Computed values

According to DFT (PBEsol), rutile-type tantalum dioxide (+0.75% uniaxial strain along [100]) has a mean density of states in a window of roughly ±0.2 eV centred on E_F of 0.398 states/eV per atom, a strain energy E_s of 0.290 meV atom⁻¹ and a σ (uniaxial, tension positive) of 1.113 GPa. At the vdW-DF2 level, Sc4IrCu3 (P4/mmm) shows a mean density of states in a window of roughly ±0.2 eV centred on E_F of 0.873 states/eV per atom. According to BEEF-vdW, K2BaPtO4 (I-4m2) (+2% biaxial strain in the (001) plane) has a mean density of states in a window of roughly ±0.2 eV centred on E_F of 1.523 states/eV per atom, a strain energy E_s of 6.555 meV atom⁻¹ and an average in-plane stress (tensile positive) of 2.794 GPa. At the rSCAN level, MnNiN2 (I-42d) shows a mean density of states in a window of roughly ±0.2 eV centred on E_F of 0.728 states/eV per atom. According to DFT (LDA), Co3NiCu2 (P4mm) has a mean density of states in a window of roughly ±0.2 eV centred on E_F of 1.061 states/eV per atom, a spin polarization ratio near the Fermi energy of -66.19 % and a maximum local spin moment of 1.585 μB. According to hybrid DFT (HSE06), AgAl7 (Fm-3m) has a mean density of states in a window of roughly ±0.2 eV centred on E_F of 0.232 states/eV per atom. At the DFT (PBEsol) level, B2 VRu (Pm-3m) (+2.4% uniaxial strain along [111], other dimensions held) shows a mean density of states in a window of roughly ±0.2 eV centred on E_F of 1.732 states/eV per atom, a ⟨v_F⟩ of 2.881 10⁵ m/s, a strain energy E_s of 8.852 meV atom⁻¹ and a σ (uniaxial, tension positive) of 9.181 GPa. According to BLYP, Pd2Pt6In (Imm2) has a mean density of states in a window of roughly ±0.2 eV centred on E_F of 1.033 states/eV per atom. According to DFT (PBEsol), CdSiN2 (R-3m) (on the lattice of CdCN2) has a mean density of states in a window of roughly ±0.2 eV centred on E_F of 0.172 states/eV per atom, a ⟨v_F⟩ of 3.113 10⁵ m/s, a c11 of 190.1 GPa, a c12 of 131.6 GPa, a c13 of 206.6 GPa and a c33 of 304.5 GPa. At the MS1 level, ZrAl5C4 (P3m1) shows a mean density of states in a window of roughly ±0.2 eV centred on E_F of 0.280 states/eV per atom. At the DFT (PBEsol) level, La2Pd3ZnSb4 (P-4m2) shows a mean density of states in a window of roughly ±0.2 eV centred on E_F of 0.363 states/eV per atom. According to DFT (LDA), Pt6SiSb (P4/mmm) has a mean density of states in a window of roughly ±0.2 eV centred on E_F of 0.660 states/eV per atom.